DFT results

r²SCAN+rVV10 gives KBe2Sb2 [I4/mmm] a net spin moment of 0.0 Bohr magnetons per atom. G0W0@r²SCAN predicts that Na2CaTiS4 [P2] (start: r²SCAN) has a lowest direct r2SCAN+G0W0 bandgap of 2.38 eV and a G₀W₀/r²SCAN gap difference Eg(direct) − Eg(fundamental) of 0.00 eV. DFT (PBEsol) predicts that NiIrBe₂ [#225] has a room-temperature resistivity of 3 micro-ohm cm. r²SCAN's bands fitted to HSE06's (with spin-orbit coupling) predicts that Tl₂PbOsO₆ [#148] has a band gap Eg used in the calculation (HSE06 including spin–orbit interaction, overlap counted as negative) of 0.41 eV. HSE06 hybrid DFT gives K3AlF6 [Fm-3m] a calculated E_gap of 8.7 eV. PBEsol, at 300 K with vibrations gives inverse perovskite Nd₃AlN a vibrationally corrected PBEsol equilibrium volume at room temperature of 24.28 Å^3/atom. r²SCAN, from the optical spectrum gives Sr2PtAs [Fm-3m] a Drude plasma energy ħω_p of 4.18 eV. r²SCAN+rVV10 predicts that Hf₂BCl₂ [#166] has a signed spin polarisation of the current (majority +, minority −) of 0.0 %, an rms Fermi velocity of 3.89 10⁵ m/s, a minimum plasma frequency over all directions of 0.34 eV, a ρλ product of 25.9 10⁻¹⁶ Ω m², a resistivity times electron mean free path along the axis where the product is smallest of 17.3 10⁻¹⁶ Ω m² and a maximum plasma frequency over all directions of 3.45 eV. r2SCAN meta-GGA predicts that hexagonal GeO₂ has a calculated density of 4.26 g/cc, an energy relative to the most stable decomposition products of 58 meV atom⁻¹ and a cohesive energy of 4.95 eV per atom. In experiments on it, the density is 4.228 g/cm³ (hexagonal, α-quartz type) and the cohesive energy is 4.9094 eV per atom (hexagonal, 0 K). r2SCAN meta-GGA predicts that Cd3UO6 [P21/c] has a calculated density of 8.22 g/cc, an energy relative to the most stable decomposition products of 12 meV atom⁻¹ and a cohesive energy of 4.66 eV per atom. r2SCAN meta-GGA predicts that LuBr2F [Immm] has a net spin moment of 0.0 Bohr magnetons per atom. r²SCAN+rVV10 gives ordered ZnI₁.₅Cl₀.₅ [#17] an enthalpy of formation of -0.7 eV per atom.